Within rSCAN, a 2D form of V₂CO₂ is found to have a near-Fermi-level density of states (DOS, window half-width ≈ 0.2 eV) of 0.311 states/eV per atom.
Within vdW-DF, tetragonal Ru-Cu compound RuCu₃ (space group P4/mmm) (under +3% shear between [110] and [001]) is found to have a near-Fermi-level density of states (DOS, window half-width ≈ 0.2 eV) of 0.871 states/eV per atom, a mean carrier speed at the Fermi energy of 3.984 10⁵ m/s, an E_strained − E_unstrained of 2.753 meV atom⁻¹ and a shear stress component of 2.261 GPa.
Within r²SCAN, monoclinic titanium niobium nickel silicide (TiNbNi₂Si₄) (space group P2/m) is found to have a near-Fermi-level density of states (DOS, window half-width ≈ 0.2 eV) of 0.508 states/eV per atom.
CuPdNiSn (space group F-43m) was studied in r2SCAN+rVV10, where its near-Fermi-level density of states (DOS, window half-width ≈ 0.2 eV) equals 0.472 states/eV per atom and its mean carrier speed at the Fermi energy equals 7.415 10⁵ m/s.
HfTiSi2 (space group Pmc21) (-1.2% uniaxial strain along [100]) was studied in LDA (VWN), where its near-Fermi-level density of states (DOS, window half-width ≈ 0.2 eV) equals 0.293 states/eV per atom.
trigonal Ir-Rh compound IrRh₂ (space group P-3m1) (-0.8% biaxial strain parallel to (0001)) was studied in optB88-vdW, where its near-Fermi-level density of states (DOS, window half-width ≈ 0.2 eV) equals 1.224 states/eV per atom.
Pb2PH (space group P3m1) was studied in PBEsol, where its near-Fermi-level density of states (DOS, window half-width ≈ 0.2 eV) equals 0.258 states/eV per atom and its mean carrier speed at the Fermi energy equals 6.262 10⁵ m/s.
monoclinic palladium nickel silicide (PdNiSi₂) (space group P2₁/m) ((001) biaxial strain, ε_∥ = +4.5%, ε_⊥ = 0) was studied in PBE, where its near-Fermi-level density of states (DOS, window half-width ≈ 0.2 eV) equals 0.338 states/eV per atom, its E_strained − E_unstrained equals 54.38 meV atom⁻¹ and its average of the two in-plane principal stresses (tension taken as positive) equals 12.52 GPa.
Within AM05, MnFeAs (space group P-62m) is found to have a near-Fermi-level density of states (DOS, window half-width ≈ 0.2 eV) of 0.596 states/eV per atom, a spin polarization near E_F of -38.02 % and a largest on-site spin moment of 2.969 Bohr magnetons. Experiment gives MnFeAs (Cu2Sb type, P4/nmm) an ordered moment of 3.6 μB (for Mn, M(II) site, mainly Mn).
Within PBE, Ag5InSn2 (space group Pmm2) (+2.4% biaxial strain in the (010) plane, other dimensions held) is found to have a near-Fermi-level density of states (DOS, window half-width ≈ 0.2 eV) of 0.323 states/eV per atom, an E_strained − E_unstrained of 10.49 meV atom⁻¹ and an average of the two in-plane principal stresses (tension taken as positive) of 3.154 GPa.
Within PBEsol, orthorhombic VZrSiGe (space group Pmm2) (at 10 GPa) is found to have a near-Fermi-level density of states (DOS, window half-width ≈ 0.2 eV) of 0.517 states/eV per atom.
perovskite-type Mn₄C (in the Mn₄N lattice) was studied in PBEsol (remark: doubtful: the run may have ended in a false, metastable or unconverged electronic or spin state), where its near-Fermi-level density of states (DOS, window half-width ≈ 0.2 eV) equals 1.299 states/eV per atom and its largest on-site spin moment equals 0.000 Bohr magnetons.
Within vdW-DF-cx, A15 AuTa₃ is found to have a near-Fermi-level density of states (DOS, window half-width ≈ 0.2 eV) of 1.394 states/eV per atom.
rhombohedral titanium aluminum gallium oxide (Ti₂AlGaO₆) (space group R3) was studied in PBEsol, where its near-Fermi-level density of states (DOS, window half-width ≈ 0.2 eV) equals 0.510 states/eV per atom, its spin polarization near E_F equals 99.89 % and its largest on-site spin moment equals 0.869 Bohr magnetons.
Within PBE, rhombohedral ruthenium nickel germanide (RuNiGe₄) (space group R-3m) (-1% [11-20] uniaxial strain) is found to have a near-Fermi-level density of states (DOS, window half-width ≈ 0.2 eV) of 0.473 states/eV per atom, an E_strained − E_unstrained of 0.307 meV atom⁻¹ and an axial stress under uniaxial loading (tensile positive) of -0.592 GPa.
Within PW91, trigonal CSi₃ (space group P3m1) (+2.4% biaxial strain parallel to (0001)) is found to have a near-Fermi-level density of states (DOS, window half-width ≈ 0.2 eV) of 0.102 states/eV per atom.
TiN (space group P63/mmc) (on the lattice of ZrN) was studied in PBE, where its near-Fermi-level density of states (DOS, window half-width ≈ 0.2 eV) equals 0.509 states/eV per atom.
In3Al (space group I4/mmm) was studied in PBEsol, where its near-Fermi-level density of states (DOS, window half-width ≈ 0.2 eV) equals 0.406 states/eV per atom and its mean carrier speed at the Fermi energy equals 12.25 10⁵ m/s.
orthorhombic Y-Zn-Pb compound YZnPb (space group Imma) was studied in RPBE, where its near-Fermi-level density of states (DOS, window half-width ≈ 0.2 eV) equals 0.714 states/eV per atom.
MoW3 (space group Fm-3m) (-1% biaxial strain in the (001) plane) was studied in optB88-vdW (remark: doubtful: the k-mesh, or the interpolation on it, may be too coarse), where its near-Fermi-level density of states (DOS, window half-width ≈ 0.2 eV) equals 0.508 states/eV per atom and its mean carrier speed at the Fermi energy equals 5.146 10⁵ m/s.
Within PBEsol, hexagonal Li-Pt compound Li₂Pt (space group P6₃/mmc) is found to have a near-Fermi-level density of states (DOS, window half-width ≈ 0.2 eV) of 0.152 states/eV per atom.
Within PBEsol, a 2D form of PtSTe is found to have a near-Fermi-level density of states (DOS, window half-width ≈ 0.2 eV) of 1.160 states/eV per atom.
Within PBE, TaMo3 (space group Pm-3m) is found to have a near-Fermi-level density of states (DOS, window half-width ≈ 0.2 eV) of 1.540 states/eV per atom and a mean carrier speed at the Fermi energy of 3.323 10⁵ m/s.
Within r²SCAN, CsCl-type AlSc is found to have a near-Fermi-level density of states (DOS, window half-width ≈ 0.2 eV) of 0.378 states/eV per atom and a mean carrier speed at the Fermi energy of 4.976 10⁵ m/s.
1T-titanium diselenide (at 3 GPa) was studied in GFN1-xTB (tight binding) (remark: doubtful: it relaxed to a cell whose proportions differ from the given one's by over 8%), where its near-Fermi-level density of states (DOS, window half-width ≈ 0.2 eV) equals 2.158 states/eV per atom and its mean carrier speed at the Fermi energy equals 0.558 10⁵ m/s.
orthorhombic tantalum disilicide (space group Cmcm) was studied in PBE, where its near-Fermi-level density of states (DOS, window half-width ≈ 0.2 eV) equals 0.422 states/eV per atom.
trigonal HfWS₂Se₂ (space group P3m1) was studied in LDA, where its near-Fermi-level density of states (DOS, window half-width ≈ 0.2 eV) equals 0.169 states/eV per atom.
HgCdSeTe (space group Amm2) was studied in rSCAN, where its near-Fermi-level density of states (DOS, window half-width ≈ 0.2 eV) equals 0.191 states/eV per atom and its mean carrier speed at the Fermi energy equals 7.849 10⁵ m/s.
Within r²SCAN, tetragonal ordered Cd₀.₅Zn₀.₅O (space group P4mm) (in the SnZnO₂ lattice) is found to have a near-Fermi-level density of states (DOS, window half-width ≈ 0.2 eV) of 0.177 states/eV per atom and a mean carrier speed at the Fermi energy of 4.883 10⁵ m/s.
rhombohedral SnMgCTe (space group R3m) was studied in WC+SOC, where its near-Fermi-level density of states (DOS, window half-width ≈ 0.2 eV) equals 0.166 states/eV per atom and its mean carrier speed at the Fermi energy equals 2.884 10⁵ m/s.
Within PBE+D3(BJ), GeSi3C3Sn (space group Pmm2) (+3% uniaxial strain along [100], other dimensions held) is found to have a near-Fermi-level density of states (DOS, window half-width ≈ 0.2 eV) of 0.149 states/eV per atom.
β-cobalt aluminide (at 3 GPa) was studied in PBE, where its near-Fermi-level density of states (DOS, window half-width ≈ 0.2 eV) equals 0.415 states/eV per atom, its mean carrier speed at the Fermi energy equals 2.892 10⁵ m/s, its Drude plasma energy ħω_p averaged over directions equals 3.996 eV and its direction-averaged ρλ equals 17.08 10⁻¹⁶ Ω m².